TaNbMoSi₆ (No. 3), uniaxial [001] strain of +2%, laterally clamped; PBEsol; mean nearest-neighbour distance 2.556 angstrom; smallest first-neighbour distance of silicon 2.538 angstrom; longest Si bond length in the first coordination shell 3.318 angstrom
ZrTi6PtSi8 (Pm), +2.25% uniaxial strain along [001], other dimensions held; r²SCAN; mean nearest-neighbour distance 2.495 angstrom; smallest first-neighbour distance of silicon 2.407 angstrom; longest Si bond length in the first coordination shell 3.312 angstrom
Tl₃NbS₂Se₂ (No. 42), -3.6% biaxial (001) strain at constant perpendicular cell length; PBEsol; mean nearest-neighbour distance 2.569 angstrom; smallest first-neighbour distance of thallium 2.972 angstrom; longest Tl bond length in the first coordination shell 3.924 angstrom
ordered CdS₀.₅Se₀.₅ (No. 8), under +3% shear between [100] and [010]; r²SCAN; mean nearest-neighbour distance 2.584 angstrom; smallest first-neighbour distance of sulfur 2.553 angstrom; longest S bond length in the first coordination shell 2.581 angstrom
LiGeTaO₅ (No. 15), uniaxial [010] strain of +2.4%, laterally clamped; PBEsol; mean nearest-neighbour distance 1.842 angstrom; smallest first-neighbour distance of oxygen 1.760 angstrom; longest O bond length in the first coordination shell 2.016 angstrom
WO₃ (tungstia) (No. 221), +2% biaxial (110) strain at constant perpendicular cell length; PBEsol; mean nearest-neighbour distance 1.928 angstrom; smallest first-neighbour distance of tungsten 1.923 angstrom; longest W bond length in the first coordination shell 1.942 angstrom
wurtzite lithium chloride, under +3% shear between [0001] and [11-20]; PBEsol; mean nearest-neighbour distance 2.352 angstrom; smallest first-neighbour distance of chlorine 2.352 angstrom; longest Cl bond length in the first coordination shell 2.361 angstrom
Mg₃S₂Se (No. 164), +2% biaxial (11-20) strain at constant perpendicular cell length; LDA; mean nearest-neighbour distance 2.625 angstrom; smallest first-neighbour distance of selenium 2.688 angstrom; longest Se bond length in the first coordination shell 2.706 angstrom
Cd3Mg3S5Te (P3m1), +4.5% shear strain between [0001] and [1-100]; PBEsol; mean nearest-neighbour distance 2.498 angstrom; smallest first-neighbour distance of cadmium 2.509 angstrom; longest Cd bond length in the first coordination shell 2.810 angstrom
InAuAlAs₃ (No. 8), cell parameters taken from InGaAlAs₃; r²SCAN; mean nearest-neighbour distance 2.475 angstrom; avg. NN distance at the Au site (4 neighbors) 2.494 angstrom
BeTiN₂ (No. 187); PBE+D3(BJ) (remark: doubtful); mean nearest-neighbour distance 1.809 angstrom
Ta4Nb4SiCN4 (C222), -4.5% biaxial strain in the (001) plane, other dimensions held; PBEsol; mean nearest-neighbour distance 2.073 angstrom; smallest first-neighbour distance of carbon 2.061 angstrom; longest C bond length in the first coordination shell 2.126 angstrom